## Bi2O3 (No. 164)
DFT-r2SCAN results
theoretical E_gap: 1.5 eV
measured: Bi2O3 (α, monoclinic, P21/c): band gap 2.85 eV

## CsRb2P (No. 186)
DFT-HSE06 results
theoretical E_gap: 0.5 eV

## KGaO2 (No. 92)
DFT-HSE06 results
theoretical E_gap: 4.8 eV

## Rb2SnF6 (No. 225)
PBE0 results
theoretical E_gap: 8.8 eV